Calculated properties

bare Co(0001) substrate, ordered monolayer of the amine C18H39N (R-NH2 → RNH2*, R = octadecyl), areal density 5.44 nm⁻², 2-molecule supercell by BEEF-vdW on rev-vdW-DF2 geometries (remark: not checked against measurements; uncertain by about 0.2 μB) => change in the ferromagnetic slab's spin magnetic moment on monolayer formation -0.2 μB per molecule